Within SOGGA11, a neutral missing lanthanum atom (site 1 of 2) in AlLa5Se8 (I-4) (28-atom supercell, elemental reference states) (remark: doubtful: it includes the strain energy of another functional's geometry) is found to have a ΔEf of 4.58 eV.
Within PET-OMat-S (machine-learned potential), a neutral missing tungsten atom in W2Ti (Fd-3m) (24-atom simulation cell, Ti-rich chemical potentials) is found to have a ΔEf of 2.78 eV.
Within r²SCAN+D3(BJ), a neutral missing rhodium atom (site 5 of 5) in AlCuRh14 (P4/mmm) (32-atom supercell, elemental reference states) (remark: doubtful: it includes the strain energy of another functional's geometry) is found to have a ΔEf of 2.08 eV.
A neutral missing yttrium atom (next to 2 P, 1 Si and 3 Te) in Y4SiPTe2 (P2/m) (32-atom supercell, elemental reference states) was studied in DFT-r2SCAN, where its ΔEf equals 3.59 eV.
A neutral Fe vacancy (next to 4 Fe, 7 Ni and 1 Pt) in Fe6PtNi5 (Cmmm) (36-atom cell, from the pure elements) was studied in DFT-PBEsol, where its ΔEf equals 2.00 eV.
Within DFT (LDA), a neutral missing iron atom in FeRuTe4 (P2/m) (24-atom supercell, elemental reference states) (remark: doubtful: it includes the strain energy of another functional's geometry) is found to have a ΔEf of 1.14 eV.
Within DFT-r2SCAN, a neutral Mn vacancy in MgMnRh2 (P4/mmm) (32-atom cell, from the pure elements) is found to have a ΔEf of 3.13 eV.
A neutral missing carbon atom (next to 3 Hf and 3 Mo) in Mo2Hf2C3 (P-1) (35-atom supercell, elemental reference states) was studied in PET-MAD-S 1.6 (machine-learned potential), where its ΔEf equals 1.76 eV.
A neutral missing boron atom in NiIr2ScB (P4/mmm) (30-atom supercell, elemental reference states) was studied in DFT-HSE06 (remark: doubtful: it includes the strain energy of another functional's geometry), where its ΔEf equals 1.45 eV.
Within TM, a neutral Ge vacancy in SrPt4Ge2 (P42/mnm) (28-atom cell, from the pure elements) (remark: doubtful: it includes the strain energy of another functional's geometry) is found to have a ΔEf of 2.12 eV.
A neutral U vacancy in AuCu3-type UPb3 (Pm-3m) (32-atom cell, U-rich) was studied in DFT-HSE06 (remark: not the ground state; doubtful: it includes the strain energy of another functional's geometry), where its ΔEf equals 2.67 eV.
Within DFT-r2SCAN, a neutral missing nickel atom in Cu3Ni (I4/mmm) (32-atom simulation cell, Cu-rich chemical potentials) is found to have a ΔEf of 1.05 eV.
A neutral nitrogen interstitial defect in Sn12LaCa3 (P4/mmm) (32-atom supercell, elemental reference states) was studied in DFT-PBEsol, where its ΔEf equals 0.81 eV.
A neutral missing aluminum atom in AlV2N (P6_3/mmc) (32-atom supercell, elemental reference states) was studied in r²SCAN+D3(BJ)-ATM, where its ΔEf equals 2.82 eV.
Within DFT-HSE06, a neutral helium interstitial defect in WPtSrO6 (P312) (27-atom supercell, elemental reference states) is found to have a ΔEf of 0.51 eV.
Within DFT-PBEsol, a neutral silver antisite on the calcium site in Ag2Ca (Imma) (24-atom simulation cell, Ag-rich chemical potentials) is found to have a ΔEf of 0.94 eV.
Within r²SCAN+SOC, a neutral missing germanium atom (site 4 of 5) in ordered Ge2.5Si2.5C (P1) (24-atom supercell, elemental reference states) (remark: doubtful: it includes the strain energy of another functional's geometry) is found to have a ΔEf of 1.45 eV.
A neutral zinc antisite on the platinum site in Zn5PtY2 (P2_1/m) (32-atom supercell, elemental reference states) was studied in DFT-HSE06 (remark: doubtful: it includes the strain energy of another functional's geometry), where its ΔEf equals 1.62 eV.
Within DFT-r2SCAN, a neutral missing lead atom (site 1 of 3) in ordered PbSnSe0.75Te1.25 (Cm) (32-atom supercell, elemental reference states) is found to have a ΔEf of 1.49 eV.
A neutral Au vacancy in MgAuSb (I-4m2) (under -2% of biaxial strain in the (001) plane, 24-atom cell, from the pure elements) was studied in OFR2, where its ΔEf equals 0.59 eV.
A neutral native silver interstitial in InAgRbCl6 (C2) (27-atom supercell, elemental reference states) was studied in DFT-PBEsol, where its ΔEf equals -0.79 eV.
Within LAK, a neutral missing hafnium atom in Zr3HfN (Pm-3m) (40-atom supercell, elemental reference states) (remark: doubtful: it includes the strain energy of another functional's geometry) is found to have a ΔEf of 1.79 eV.
A neutral missing antimony atom (site 2 of 2) in ordered InP0.5Sb0.5 (Ima2) (32-atom supercell, elemental reference states) was studied in r²SCAN+D4 (remark: doubtful: it includes the strain energy of another functional's geometry), where its ΔEf equals 2.06 eV.
A neutral Pt-on-Ag antisite in La3Pt7Ag2 (C2/m) (36-atom cell, from the pure elements) was studied in PET-MAD-S 1.6 (machine-learned potential), where its ΔEf equals -1.31 eV.
A neutral Al-on-Nb antisite in TiAlNb2C4 (P-1) (32-atom cell, from the pure elements) was studied in DFT-PBEsol, where its ΔEf equals 2.51 eV.
Within MACE-MPA-0 (machine-learned potential), a neutral missing aluminum atom in AlPtTa (F-43m) (24-atom supercell, elemental reference states) is found to have a ΔEf of 3.01 eV.
Within PET-OMat-S (machine-learned potential), a neutral missing arsenic atom in NbBaAs (P4/nmm) (48-atom supercell, elemental reference states) is found to have a ΔEf of 3.98 eV.
A neutral native strontium interstitial in Mg2Sr6N (Fm-3m) (36-atom supercell, elemental reference states) was studied in PET-OMat-S (machine-learned potential), where its ΔEf equals 2.09 eV.
Within PET-OMat-S (machine-learned potential), a neutral arsenic antisite on the aluminum site (site 2 of 8) in ordered AlP0.125As0.625Sb0.25 (Pm) (48-atom supercell, elemental reference states) is found to have a ΔEf of 2.02 eV.
Within rev-vdW-DF2, a neutral gold antisite on the yttrium site in GaAu2Y3Mg3 (P-62m) (27-atom supercell, elemental reference states) (remark: doubtful: it includes the strain energy of another functional's geometry) is found to have a ΔEf of 1.26 eV.
Within SevenNet-l3i5 (machine-learned potential), a neutral native phosphorus interstitial in AlIn2PAs2 (P-3m1) (24-atom supercell, elemental reference states) is found to have a ΔEf of 0.61 eV.
A neutral Cd-on-Zn antisite (next to 4 S) in Cd5Zn2S6Se (R3m) (42-atom cell, from the pure elements) was studied in optB88-vdW (remark: doubtful: it includes the strain energy of another functional's geometry), where its ΔEf equals 0.22 eV.